ScRuP (P-62m, #189) | r2SCAN | magnetization M: 0.00 μB per atom
ScZr2Sb (Cmcm), (010) surface | r2SCAN | work function Φ: 2.85 eV
Nb6Zn7 (11-26) surface (R-3m, #166) | r2SCAN | work function Φ: 4.20 eV
Y3Te4 (C2/m, #12) | r2SCAN+rVV10 | magnetization M: 0.00 μB per atom
Hf3SnC (Cmcm) | PBEsol | volume per atom: 17.8 Å3/atom
Gd3NbO7 (Cmcm) | HSE06 | computed smallest direct gap: 4.55 eV | computed SOC-corrected band gap: 4.28 eV
SrCa7Ge16O40 (Cm, #8) | r2SCANh | magnetization M: 0.00 μB per atom
Tl2Mn2O7 (Fd-3m) | r2SCAN | density: 8.63 g/cm3 | energy above the convex hull of competing phases: -21 meV per atom | atomization energy per atom: 4.25 eV atom⁻¹